| crystal | symmetry | system | theory | remark | result |
|---|---|---|---|---|---|
| isolated neutral V–Pd atom pair | - | lowest electronic state found, spin-unrestricted | scalar-relativistic r²SCAN | - | net number of unpaired spins at a separation of 2 Å 3 |
| LuPdAl | P-62m | - | LAK | not checked against measurements; the lattice has imaginary phonons at 295 K in one or more functionals | Fermi surface area (both spin channels included) 25.3 Å⁻²; Fermi velocity averaged over the Fermi surface 5.95 ×10⁵ m/s; density of states at the Fermi level 0.548 states/(eV atom) |
| H-covered Si(001)-2×1 | - | reaction SnH4(g) + H* → SnH3* + H2(g) (exchange with a surface group; the two bonds swap partners) at a surface Ge atom next to Si, 2.36 nm² cell | r²SCAN+rVV10 | - | TS distance between the Sn and Ge atoms that become bonded 3.56 Å; d(H–H) at the TS (bond formed) 0.82 Å; transition-state interatomic distance of the Sn–H bond broken in the reaction 2.27 Å; transition-state interatomic distance of the Ge–H bond broken in the reaction 2.26 Å; lower bound on the TS imaginary frequency 273 cm-1 |
| bare TiN(100) versus amorphous Si3N4 with 4.3 NH2 and 4.3 NH per nm² | - | initial uptake of tricarbonyl(trimethylenemethane)ruthenium after the inhibitor butanal (100 Pa; a full layer wherever it stays), precursor at 10 Pa | transition-state theory on optB88-vdW//r²SCAN+rVV10 (no better than guessing on published processes) | r2SCAN+rVV10 missed its lab check on sticking probabilities; first steps on ideal surfaces, not a film's selectivity; one patch of a glass that a learned potential made; the limits are for a further step that takes 1 s or no time; the slab has a lower form; this approach missed its lab check on selectivity; uptake on TiN(100) is rough | lower limit of log10 of the uptake rate on TiN(100) over that on Si3N4 at 150 °C -21.1; lower limit of log10 of the uptake rate on TiN(100) over that on Si3N4 at 250 °C -18.1; lower limit of log10 of the uptake rate on TiN(100) over that on Si3N4 at 350 °C -17.2; log10(r_TiN(100)/r_Si3N4) upper bound (150 °C) -16.2; log10(r_TiN(100)/r_Si3N4) upper bound (250 °C) -12.7; log10(r_TiN(100)/r_Si3N4) upper bound (350 °C) -10.5 |
| ferroelectric orthorhombic hafnium(IV) oxide | - | point defect O_i, charge +1, spin 1/2, about C1 symmetry, nucleus: Hf with 7 O at 2.03 to 2.25 Å, 4.56 Å from the atom with the most spin | PBEsol on HSE06 geometries | this charge is never the stable one; the electron may be partly the host's own; the isotropic part lacks core polarization | ¹⁷⁷Hf Fermi contact hyperfine interaction 7.69 MHz; axial part (A∥ − A_iso)/2 of the ¹⁷⁷Hf hyperfine tensor 1.33 MHz |
| low-density non-crystalline InGaZnO4 (mass density 4.75 g/cm³) | - | Ga atom (with a share of the trapped electrons; neighbours O at 1.77, 1.89, 1.90 and 1.92 Å; nearest metal Ga at 2.70 Å; 2.16 Å from the defect) at an O vacancy (charge 0; the missing O was bonded to 1 In, 2 Ga and 1 Zn; nearest metals Ga at 1.6 Å, In at 2.1 Å, Ga at 2.2 Å, Zn at 2.5 Å and Ga at 2.9 Å) | LAK on r²SCAN geometries | such values missed their lab check; a learned potential made the glass | quadrupole interaction constant C_Q of the ⁷¹Ga nucleus -25.0 MHz; asymmetry parameter η of the electric field gradient tensor 0.73 |
| glassy SiO2 of low density | - | one Ar atom, at one cell's bottleneck, in a ring of 9 Si and 9 O atoms, centred 2.78 Å from the nearest atom of the undisturbed glass, closest contact Ar to O 2.93 Å, at the transition state | r²SCAN+rVV10 | the glass is a bond-switching model | highest harmonic frequency of the guest (host atoms fixed) 140 cm-1; ω_harm of the guest (2nd highest mode, fixed host) 70 cm-1 |
| 6-atom Rh cluster on the bare RuAl(110) surface | - | lowest flat-lying form | GGA-PBEsol | - | d_min(Rh-Rh) in the cluster 2.56 Å; shortest distance to a surface Al atom 2.40 Å; net Bader charge of the cluster -3.43 e; cluster net spin magnetic moment from Hirshfeld analysis 0.0 μB; E_adh (vs. isolated cluster at its as-adsorbed geometry, positive if bound) 19.73 eV |